Simulation summary

Within the Bethe-Salpeter equation (on r2SCAN's bands), CsCl-type RbCl is found to have a BSE binding energy of the lowest singlet exciton of 0.837 eV, an energy offset ΔE of the lowest optically bright exciton from the lowest singlet state of 0.000 meV, an offset above S1 of the lowest singlet exciton that is not optically dark of 0.000 meV, a total oscillator strength f_tot of the first bright exciton of 11.63 per nm³, a lowest bright exciton oscillator strength for optimally polarised light of 11.6 per nm³ and an E(S1) − E(T1) of 157.5 meV.